Task: estimate the r2SCAN-D4//PBE0-D3(BJ) result for the gas-phase reaction AuMe3(PMe3) + HF → AuMe2F(PMe3) + CH4 (remark: not checked against measurements).
Answer: reaction enthalpy change, ΔH_rxn (298 K) -79.4 kJ mol⁻¹

Task: estimate the LDA on r2SCAN+rVV10 geometries result for a free-standing (001) film of 6 cation layers cut from tetragonal (P42/nmc) ZrO2 (indexed on a 3.6 × 3.6 × 5.2 Å cell, at +1.5% biaxial strain, bare) (remark: not checked against measurements).
Answer: bulk energy change from the unstrained monoclinic (P21/c) phase to the parent crystal at the slab's strain 115.3 meV per cation